Simulation summary

LaScO3 in P3m1, on the lattice of LaYO3 | SevenNet-l3i5 (machine-learned potential) (remark: without LO-TO splitting) | top optical phonon 587 cm⁻¹
C2NbSiTa2 in P-3m1 | MACE-MPA-0 (machine-learned potential) (remark: without LO-TO splitting) | top optical phonon 501 cm⁻¹
ordered Sn0.25Si0.75O2 in C2 | CHGNet 0.3.0+D3(BJ) (machine-learned potential) (remark: without LO-TO splitting) | top optical phonon 1061 cm⁻¹
Sr2ZrTiO6 in P4/mmm | rigid-ion Morse (force field) (remark: without LO-TO splitting) | top optical phonon 942 cm⁻¹
Cu7O4Tl in C2/m | PBEsol (remark: without LO-TO splitting) | top optical phonon 691 cm⁻¹
HfPtS4 in P2/m, uniaxial [001] strain of -4.5% | PBE+D3(BJ) (remark: without LO-TO splitting) | top optical phonon 355 cm⁻¹
ordered Cd0.5Hg0.5Se in P3m1 | LDA (remark: without LO-TO splitting) | top optical phonon 189 cm⁻¹
indium germanate in Fd-3m, external pressure of 2 GPa | PBEsol (remark: without LO-TO splitting) | top optical phonon 792 cm⁻¹